Calculations on tetragonal Zr3TiO8 [I-42m] with DFT (PBE) (remark: doubtful: it includes the strain energy of another functional's geometry) yield a formation energy of -3.31 eV/atom.

With GFN1-xTB (tight binding), we obtain for trigonal Ga3P2As [P3m1] (remark: without LO-TO splitting) a highest zone-center phonon frequency of 327 cm-1.